Calculated properties

formula & symmetry & case & theory & remark & result \\
\hline
LiHTe & Pmc21 & +1.5% biaxial strain in the (100) plane & rev-vdW-DF2 & - & conduction-band effective mass 0.44 m₀ \\
Cd2 Pb2 Se5 Sn1 & No. 166 & R-3m ordering, 0% unlike pairs & r2SCAN & - & calculated electronic band gap 0.61 eV \\
Ca1 I1 N1 Sr1 & No. 187 & P3m1 ordering, 100% unlike pairs & PET-OMat-S (machine-learned potential) & - & energy difference ΔE with respect to the P63mc ordered configuration 0.374 meV per atom \\
Ca1 Cu2 In1 & No. 166 & - & LDA & - & calculated electronic band gap 0.00 eV \\
Hf4Si2GeZn & P-6m2 & - & PET-MAD-S 1.6 (machine-learned potential) & - & second-order elastic constant C44 78.05 GPa; Voigt-Reuss-Hill Poisson ratio ν_VRH 0.338; polycrystalline longitudinal elastic wave velocity vl 4.076 km/s; S-wave velocity of the polycrystalline material 2.016 km/s; elastic Debye temperature θD 250.1 K \\
Fe5 Ni3 & No. 139 & - & PBEsol+SOC & - & D(E) averaged from about 0.2 eV below to about 0.2 eV above EF 1.325 states/eV per atom; highest spin magnetic moment among all atomic sites 2.712 μB; largest orbital moment magnitude on any atom 0.056 μB \\
S2 Se2 Te1 Zn5 & No. 160 & - & PET-OMat-S (machine-learned potential) & - & lowest optical phonon frequency at Γ (imaginary shown as negative) -76.65 cm-1 \\
Ba3 Po4 Sr1 & No. 221 & - & PBEsol & - & Voigt-Reuss-Hill Poisson ratio ν_VRH 0.264; polycrystalline longitudinal elastic wave velocity vl 2.824 km/s; S-wave velocity of the polycrystalline material 1.598 km/s; elastic Debye temperature θD 151.0 K \\
Ge3 Pb1 S4 & No. 47 & - & LDA & doubtful: it includes the strain energy of another functional's geometry & formation enthalpy -0.38 eV/atom \\
Pb1 Pd7 & No. 225 & - & PET-OMat-S (machine-learned potential) & - & formation enthalpy -0.15 eV/atom \\
GeSi2C2 & R3m & - & r2SCAN+rVV10 & - & volume per atom 13.1 A^3/atom \\
Ag1 Au2 Zn1 & No. 123 & - & SevenNet-l3i5 (machine-learned potential) & - & GH 10.27 GPa; Hill-averaged Young's modulus 29.98 GPa; second-order elastic constant C11 128.4 GPa; second-order elastic constant C12 119.8 GPa; second-order elastic constant C13 114.5 GPa; second-order elastic constant C33 144.4 GPa \\
Ir1 Pd2 & No. 139 & under an applied pressure of 8 GPa & PBEsol+SOC & - & calculated electronic band gap 0.00 eV \\
Ga8 S3 Se5 & No. 156 & - & PBEsol+D3 & - & calculated Eg (direct) 1.012 eV \\
Bi2 La1 & No. 129 & - & SevenNet-l3i5 (machine-learned potential) & doubtful: it relaxed to a cell whose proportions differ from the given one's by over 8%; without LO-TO splitting & highest phonon wavenumber at q = 0 (without LO–TO splitting) 111 cm-1 \\
C38H22 & P21/c & at 1 GPa & HSE06+D3(BJ) & - & calculated Eg (direct) 1.945 eV; mh* (harmonic average over directions) 2.825 m₀ \\